DFT results

We ran r2SCAN on Ti3Mo3Al2C4 [P-3m1] (at 8 gigapascals) and found that its lattice parameter a is 3.025 Å, its c-axis lattice parameter is 18.27 Å, its density is 6.121 g/cm^3, its mean NN distance is 2.201 Å, its smallest first-neighbour distance of aluminum is 2.760 Å and its longest Al bond length in the first coordination shell is 3.025 Å.